Co$_{3}$Pt$_{2}$Pd$_{2}$Ni (P$\bar{4}$m2, tetragonal), point defect $\mathrm{In_{Pd}}$, 1/8 substitution | PBEsol+DMFT | largest lasting moment of a d shell in the paramagnet: 1.786 μB | largest instantaneous moment of a d shell: 1.969 μB
Ge4S2SeTe (R3m), (11-20) surface, 5.9 Å film | HSE06 hybrid DFT | mean distance to the nearest neighbour: 2.406 Å | distance between the film's outermost nuclei: 4.185 Å | shortest distance between two atoms: 2.180 Å
MnCo2Al (Fm-3m), Ir substituting for Co, 1 in 16 | HSE06 hybrid DFT (remark: doubtful: it includes the strain energy of another functional's geometry) | substitution energy: -2.1 eV
Ta$_{2}$NbIn$_{2}$S$_{6}$ (C2, monoclinic), point defect $\mathrm{Te_{S}}$, 1/18 substitution | r2SCAN meta-GGA (remark: doubtful: it includes the strain energy of another functional's geometry) | substitution energy: 1.3 eV
Sr$_{2}$Zr$_{3}$O$_{8}$ (C2/m, monoclinic), (110) slab, thickness t = 11.2 Å | DFT-LDA | electron affinity: 1.7 eV
tetragonal SrTiO3 (I4/mcm), As substituting for Ti, 1 in 8 | r2SCAN meta-GGA | substitution energy: 7.2 eV
AgBr3Mn (C2/m), (110) slab, d_slab = 11.5 Å | SOGGA | ionization energy: 6.2 eV
Pt3Ag2 (R-3m), (10-11) surface, 9.6 Å film | GGA-PBEsol | density of states within about 0.2 eV of the Fermi level: 1.005 states/eV per atom
LaPd$_{6}$Si$_{4}$ (P$\bar{6}$m2, hexagonal), point defect $\mathrm{Ga_{Si}}$ (9-fold site), 1/12 substitution | r2SCAN+rVV10 | density of states within about 0.4 eV of the Fermi level: 0.402 states/eV per atom
MgTl$_{2}$SnS$_{4}$ (I$\bar{4}$2m, tetragonal), point defect $\mathrm{Bi_{Sn}}$, 1/4 substitution | HSE06 hybrid DFT | calculated widest gap near the Fermi level: 0.723 eV | calculated gap between filled and empty levels: 0.723 eV | net spin moment of the cell: 1 μB | largest spin moment on one atom: 0.178 μB
NbAs$_{2}$ (C2/m, monoclinic), point defect $\mathrm{Bi_{As}}$ (8-fold site), 1/24 substitution | BEEF-vdW (remark: doubtful: it includes the strain energy of another functional's geometry) | substitution energy: 1.5 eV
Zr$_{6}$NiCl$_{15}$ (Im$\bar{3}$m, cubic), point defect $\mathrm{Te_{Cl}}$ (site 1 of 2), 1/30 substitution | r2SCAN meta-GGA | lattice constant a: 10.35 Å | mean distance from the doped site to its 2 nearest neighbours: 2.742 Å | change in volume per atom: 2.809 %
Mg2Cd3HgS6 (Cm), neutral S vacancy (next to 2 Cd, 1 Hg and 1 Mg), 36-atom cell, from the pure elements | r2SCAN meta-GGA | formation energy: 2.4 eV
La$_{3}$Pd, (100) surface slab, film thickness ~7 Å | HSE12s | calculated band gap: 0.0 eV
La$_{2}$Pd$_{4}$Al$_{3}$Si (P$\bar{4}$m2, tetragonal), point defect $\mathrm{Al_{La}}^{×}$, pure-element reservoirs, 30-atom supercell | HSE06 hybrid DFT (remark: doubtful: it includes the strain energy of another functional's geometry) | formation energy: 3.1 eV
Ba$_{4}$Bi$_{2}$O (P2$_{1}$/m, monoclinic) | HSE06 hybrid DFT | calculated widest gap near the Fermi level: 0.949 eV | calculated gap between filled and empty levels: 0.949 eV
HgSe (Pmmn, orthorhombic), (100) slab, thickness t = 10.8 Å | HSE06 hybrid DFT (remark: doubtful: it includes the strain energy of another functional's geometry) | surface energy: 0.2 J/m²
beta1-Cu$_{3}$Al (Fm$\bar{3}$m, cubic), point defect $\mathrm{Ru_{Al}}$, 1/8 substitution | AM05 | density of states within about 0.4 eV of the Fermi level: 0.346 states/eV per atom
Mg$_{5}$Zn$_{3}$ (P6$_{3}$/mcm, hexagonal), point defect $\mathrm{Sn_{Zn}}$, 1/12 substitution | GGA-PBEsol | substitution energy: -0.1 eV
Pd$_{5}$Ag$_{4}$Zn (P4/mmm, tetragonal), (110) slab, thickness t = 4.0 Å | HSE06 hybrid DFT | calculated band gap: 0.0 eV
BaLa2Co (R-3m) | GGA-PBEsol | volume: 35 Å³ per atom
Na$_{2}$Nb$_{2}$Se$_{3}$Te (Cm, monoclinic) | GGA-PBEsol | calculated band gap: 0.5 eV
SrBi2O6 (P63/mcm), neutral Bi vacancy, 36-atom cell, from the pure elements | MACE-MPA-0 (machine-learned potential) | formation energy: 9.4 eV
Ti$_{6}$Rh$_{7}$Al$_{16}$ (Fm$\bar{3}$m, cubic), point defect $\mathrm{v_{Al}}^{×}$ (9-fold site), pure-element reservoirs, 29-atom supercell | optB88-vdW (remark: doubtful: it includes the strain energy of another functional's geometry) | formation energy: 2.5 eV